Simulation summary

When the band of the bend of OH bonded to Hf and Si (mixed with the O-C stretch of CH3 bonded to O; one mode per cell) at the reacting site after the step O-Hf(OMe)3* + H2S → O-Hf(OMe)2(SH)* + MeOH (earlier: Hf(OMe)4 monomer binds at O-H and loses OMe as MeOH) on hydroxylated (101) face of α-cristobalite SiO2 with 4.9 OH nm⁻² present as single silanols (slab model with a cell area of 1.6 nm²) is calculated with r²SCAN+rVV10 (remark: such values missed their lab check in r2SCAN+rVV10; the product may have lower forms), the harm. freq. is 1114 1/cm.
When a threefold-coordinated Si atom with one dangling bond and three O neighbours, near the interface between SiO2 and Si0.5Ge0.5(001) strained to the Si lattice (3.6 Å into the amorphous SiO2 from interface 2, total charge 0, reaction: Si-Cl + H2O → Si-OH + HCl) is calculated with HSE06 hybrid DFT (remark: one path at one site in one model; not checked against measurements), the reverse energy barrier is 1.34 eV.
We ran DFT (PBEsol) on the band of the Al-O stretch of OH bonded to Al and Hf (one mode per cell) at the reacting site after the step O-H* + Hf(NMe2)4 → O-Hf(NMe2)3* + HNMe2 on AlN(10-10), with one OH on each top Al and one H on each top N (0.9 nm² cell) (remark: the product may have lower forms) and found that its harm. freq. is 724 1/cm.
We ran HSE06 hybrid DFT on Ga_Si near the interface of the Si3N4-capped polar faces of Al0.25Ga0.75N (d = 5.6 Å into a-Si3N4 from the metal-polar (0001) Al0.25Ga0.75N interface (#1), 4 N nearest neighbours) (remark: one site in one model) and found that its total spin magnetic moment (q = 0) is 1 μB, its minimum bond length at the Ga atom (Ga–N bond), charge state 0 is 1.800 Å, its intrinsic atomic orbital charge, Ga atom, q = 0 is 0.94 e and its highest Hirshfeld atomic spin density, on N, q = 0 is 0.67 μB.